Simulation summary

formula  symmetry  system  theory  calculated energy gap [eV]
Sc$_{3}$Rh$_{2}$  P$\bar{3}$m1  (0001) surface plane, t$_{film}$ = 5.5 Å  HSE  0.00
Pb$_{4}$S$_{3}$Se  P2$_{1}$/m  (010) surface plane, t$_{film}$ = 10.5 Å  HISS+SOC  1.17
Ca$_{5}$Ga  P4/mmm  (110) surface plane, t$_{film}$ = 7.9 Å  GGA-PBEsol  0.00
MnCoGa  I4mm  -  HSE12  0.00